r2SCAN run on HfNbCu2 in R3m finished: formation energy = -0.06 eV atom⁻¹
r2SCAN+rVV10 run on monoclinic zirconium tungsten molybdenum oxide ZrWMoO7 in P2_1 finished: formation energy = -2.69 eV atom⁻¹
r2SCAN run on PtAu2ZrO5 in P-1 finished: formation energy = -1.34 eV atom⁻¹
r2SCAN+rVV10 run on triclinic iridium molybdenum telluride IrMo3Te5 in P-1 finished: formation energy = -0.28 eV atom⁻¹